First-principles data

When a B–Mg defect pair (B_{Si}–Mg_{Si}) in α-quartz SiO2 [P3_221, #154] (charge -1, atom: B with 3 O at 1.36 to 1.38 Å, part of the defect) is calculated with PBEsol ΔSCF on r²SCAN geometries (remark: such values missed their lab check, which had only other elements), the B 1s core-level binding energy shift relative to substitutional B on the Si site in charge state -1 is 0.95 eV.
When As on N's site next to B on Ga's site in wurtzite GaN [P63mc] (charge +2, atom: B with 3 N at 1.53 to 1.55 Å and 1 As at 2.16 Å, part of the defect) is calculated with r²SCAN ΔSCF (remark: such values missed their lab check, which had only other elements), the B 1s core-level binding energy shift relative to substitutional B on the Ga site in charge state 0 is 0.47 eV, the initial-state contribution to the B 1s core-level shift relative to substitutional B on the Ga site in charge state 0 is 0.63 eV and the B 1s XPS shift due to final-state effects (referenced to boron substituting for gallium in the 0 charge state) is -0.16 eV.
We ran r²SCAN ΔSCF on a B–B defect pair (B_{N}–B_{N}) in h-BN (at the measured lattice, charge 0, atom: B with 2 N at 1.45 to 1.48 Å and 1 B at 1.76 Å, bonded to the defect's own B) (remark: such values missed their lab check, which had only other elements) and found that its ΔE_B(B 1s) relative to the perfect crystal is -0.28 eV, its B 1s initial-state CLS vs. defect-free bulk is 0.42 eV and its final-state term of the B 1s CLS (referenced to the defect-free bulk) is -0.70 eV.
When a B–vacancy defect pair (B_{Mg}–V_{Mg}) in rock-salt MgO (charge -1, atom: B with 3 O at 1.39 to 1.46 Å and 2 Mg at 2.39 Å, part of the defect) is calculated with PBEsol ΔSCF on r²SCAN geometries (remark: such values missed their lab check, which had only other elements), the B 1s core-level binding energy shift relative to substitutional B on the Mg site in charge state +1 is -1.17 eV.
When a B atom (bonded to 3 F, and to O of the surface) of intact adsorbed BF3 on hydroxyl-covered monoclinic HfO2(001) with a bridging OH density of 7.6 × 10¹⁴ cm⁻² (adsorption density 0.95 nm⁻²) is calculated with PBEsol ΔSCF on r²SCAN+rVV10 geometries (remark: not checked against measurements), the ΔBE(B 1s) vs. gas-phase BF3 (reference B bonded to 3 F) is -3.57 eV.
When an As–B defect pair (As_{Ga}–B_{Ga}) in zinc-blende GaAs [F-43m, #216] (charge 0, atom: B with 4 As at 2.10 to 2.18 Å, part of the defect) is calculated with PBEsol ΔSCF on r²SCAN geometries (remark: such values missed their lab check, which had only other elements; one k-point can split like atoms by about 0.3 eV), the B 1s core-level binding energy shift relative to substitutional B on the Ga site in charge state 0 is -0.23 eV.
When a B atom (bonded to 3 C, and to N of the surface) of intact adsorbed BMe3 on clean TiN(100) (adsorption density 0.86 nm⁻²) is calculated with r²SCAN ΔSCF on r²SCAN+rVV10 geometries (remark: not checked against measurements; the hole is probably overscreened in this small cell), the core-level B 1s binding-energy shift (relative to B bonded to 3 C in gaseous BMe3, after adding the adsorbate-free surface's work function) is -3.09 eV and the final-state (screening) part of the B 1s shift (relative to B bonded to 3 C in gaseous BMe3, after adding the adsorbate-free surface's work function) is -3.00 eV.
We ran r²SCAN ΔSCF on r²SCAN+rVV10 geometries on a B atom (bonded to 3 Cl, and to Ge of the surface) of intact adsorbed BCl3 on pristine p(2×2)-reconstructed Ge(100) with buckled dimers (adsorption density 0.78 nm⁻²) (remark: not checked against measurements; partly dissociated, with a bond stretched by over 18%; at best metastable, as a reacted form is lower; less sure, as electrons probably drifted into a level that the hole pulls down) and found that its ΔBE(B 1s) vs. gas-phase BCl3 (reference B bonded to 3 Cl) is -3.83 eV and its B 1s final-state shift (screening part only) vs. B bonded to 3 Cl in BCl3(g) is -2.77 eV.